Calculated properties

GeInTe<sub>3</sub> [P-31m] / r2SCAN+D3(BJ) (remark: doubtful) / m<sub>h</sub>* (harmonic average over directions): 0.295 m_0
SrGe2IBr5 [Cm] / HLE16 (remark: doubtful) / m<sub>h</sub>* (harmonic average over directions): 2.670 m_0
Cs<sub>3</sub>NaTe<sub>4</sub> (cesium sodium telluride) [Immm] / r2SCAN+D3(BJ) / m<sub>h</sub>* (harmonic average over directions): 0.977 m_0
H<sub>2</sub>INa<sub>3</sub> [Immm] / WC / m<sub>h</sub>* (harmonic average over directions): 1.291 m_0
CaF<sub>12</sub>Sb<sub>2</sub> [C2], sheet, thickness of 2 layers / LDA (remark: doubtful) / m<sub>h</sub>* (harmonic average over directions): 4.925 m_0
Mg<sub>2</sub>SeTe [R-3m] / PBEsol / m<sub>h</sub>* (harmonic average over directions): 0.299 m_0 / G<sub>H</sub>: 37.58 GPa / VRH-averaged elastic modulus E: 92.40 GPa / elastic stiffness coefficient c<sub>11</sub>: 106.0 GPa / elastic stiffness coefficient c<sub>12</sub>: 31.50 GPa
In<sub>4</sub>GaAs<sub>5</sub> (indium gallium arsenide) [I-4] / r²SCAN (remark: doubtful: the gap is so narrow that the bands may be inverted) / m<sub>h</sub>* (harmonic average over directions): 0.042 m_0
Al<sub>4</sub>BaS<sub>4</sub>Se<sub>4</sub>Sr [C222] / WC / m<sub>h</sub>* (harmonic average over directions): 0.753 m_0 / enthalpy of mixing ΔH<sub>mix</sub> from the Cccm end members BaAl<sub>2</sub>S<sub>2</sub>Se<sub>2</sub> and SrAl<sub>2</sub>S<sub>2</sub>Se<sub>2</sub>: 2.614 meV/atom
AgCuRb<sub>2</sub>S<sub>4</sub>Zn<sub>2</sub> [C2/m] / HLE16 (remark: doubtful) / m<sub>h</sub>* (harmonic average over directions): 1.409 m_0
MgHgI2 [R-3m] / AM05 / m<sub>h</sub>* (harmonic average over directions): 1.255 m_0
RbBeCl<sub>3</sub> (rubidium beryllium chloride) [Cmc2<sub>1</sub>] / LDA / m<sub>h</sub>* (harmonic average over directions): 2.308 m_0
Na<sub>4</sub>BaAs<sub>2</sub> (sodium barium arsenide) [R-3m] / OFR2 / m<sub>h</sub>* (harmonic average over directions): 0.690 m_0
BaSn2O3 [Cmcm] / r²SCAN / m<sub>h</sub>* (harmonic average over directions): 0.349 m_0
Ca2MgSbBi [Cmc21] / r²SCAN / m<sub>h</sub>* (harmonic average over directions): 0.224 m_0
Mg<sub>2</sub>S<sub>4</sub>TeZn<sub>3</sub> [R3m] / WC (remark: doubtful: the gap is so narrow that the bands may be inverted) / m<sub>h</sub>* (harmonic average over directions): 0.354 m_0
Ba<sub>2</sub>O<sub>2</sub>S<sub>2</sub>Si [P2<sub>1</sub>/m] / r²SCAN (remark: doubtful) / m<sub>h</sub>* (harmonic average over directions): 1.347 m_0
LiZn<sub>2</sub>GaSe<sub>4</sub> (lithium zinc gallium selenide) [I-42m] / PBEsol / m<sub>h</sub>* (harmonic average over directions): 0.340 m_0 / G<sub>H</sub>: 22.45 GPa / VRH-averaged elastic modulus E: 58.89 GPa / elastic stiffness coefficient c<sub>11</sub>: 70.47 GPa / elastic stiffness coefficient c<sub>12</sub>: 40.67 GPa / elastic stiffness coefficient c<sub>13</sub>: 43.58 GPa
CdSnO<sub>3</sub> (cadmium tin oxide) [P2<sub>1</sub>/m] / SG4 (remark: doubtful) / m<sub>h</sub>* (harmonic average over directions): 0.783 m_0
CuAlTe<sub>2</sub> (copper aluminum telluride) [Pm] / r2SCAN+D3(BJ)+SOC / m<sub>h</sub>* (harmonic average over directions): 0.357 m_0
InNO<sub>2</sub> [P3<sub>1</sub>21] / r²SCAN / m<sub>h</sub>* (harmonic average over directions): 0.824 m_0 / G<sub>H</sub>: 7.78 GPa / VRH-averaged elastic modulus E: 20.87 GPa / elastic stiffness coefficient c<sub>11</sub>: 31.94 GPa / elastic stiffness coefficient c<sub>12</sub>: 19.16 GPa / elastic stiffness coefficient c<sub>13</sub>: 13.90 GPa
SrCa<sub>2</sub>V<sub>2</sub>O<sub>8</sub> (strontium calcium vanadium oxide) [C2/m] / mBJ / m<sub>h</sub>* (harmonic average over directions): 3.008 m_0
CaZrNi<sub>2</sub>Sb<sub>2</sub> (calcium zirconium nickel antimonide) [R3m] / r²SCAN (remark: doubtful: the gap is so narrow that the bands may be inverted) / m<sub>h</sub>* (harmonic average over directions): 0.437 m_0
Au<sub>2</sub>InAlTe<sub>4</sub> (gold indium aluminum telluride) [I-42m] / HSE06 / m<sub>h</sub>* (harmonic average over directions): 0.092 m_0
Br<sub>2</sub>ClCr [C2/m] / LDA / m<sub>h</sub>* (harmonic average over directions): 3.174 m_0 / highest spin magnetic moment among all atomic sites: 3.016 μB